First-principles data

According to DFT-PBE, InAl₂Ga₃N₆ (space group Pm) has an average bond length from Ga to its 4 closest atoms of 1.983 Å and an average bond length from Al to its 4 closest atoms of 1.921 Å. At the DFT-PBEsol level, InGa₃Al₂P₂As₄ (space group Pm) shows an average bond length from Ga to its 4 closest atoms of 2.437 Å and an average bond length from In to its 4 closest atoms of 2.556 Å. According to DFT (LDA), monoclinic GaAlO₃ (space group C2/m) has an average bond length from Ga to its 4 closest atoms of 1.830 Å. According to DFT-PBEsol, ordered GaP₀.₂₅As₀.₅Sb₀.₂₅ (space group Pm) has an average bond length from Ga to its 4 closest atoms of 2.480 Å. At the PBE+D3(BJ) level, ordered In₀.₅Ga₀.₅S₀.₃₇₅Se₀.₆₂₅ (space group Pm) shows an average bond length from Ga to its 4 closest atoms of 2.485 Å. According to DFT-PBEsol, ordered In₀.₂₅Al₀.₂₅Ga₀.₅As₀.₇₅Sb₀.₂₅ (space group Cm) has an average bond length from Ga to its 4 closest atoms of 2.527 Å and an average bond length from Al to its 4 closest atoms of 2.523 Å. At the DFT-PBEsol level, InAl₃Ga₂N₆ (space group Cm) shows an average bond length from Ga to its 4 closest atoms of 1.963 Å and an average bond length from Al to its 4 closest atoms of 1.906 Å. According to DFT-PBEsol, ordered Al₀.₂₅Ga₀.₇₅P₀.₇₅As₀.₂₅ (space group Cm) has an average bond length from Ga to its 4 closest atoms of 2.379 Å and an average bond length from Al to its 4 closest atoms of 2.392 Å. According to DFT-PBEsol, ordered Al₀.₅Ga₁.₅O₃ (space group Cm) has an average bond length from Ga to its 4 closest atoms of 1.884 Å and an average bond length from Al to its 4 closest atoms of 1.900 Å. According to DFT-PBEsol, Au₃Al₂GaTe₆ (space group Cm) has an average bond length from Ga to its 4 closest atoms of 2.766 Å and an average bond length from Al to its 4 closest atoms of 2.703 Å. At the DFT-PBEsol level, In₃GaAl₂P₂As₄ (space group Pm) shows an average bond length from Ga to its 4 closest atoms of 2.446 Å and an average bond length from In to its 4 closest atoms of 2.580 Å. At the DFT-PBEsol level, InGaAl₄P₆ (space group Cm) shows an average bond length from Ga to its 4 closest atoms of 2.372 Å and an average bond length from In to its 4 closest atoms of 2.519 Å.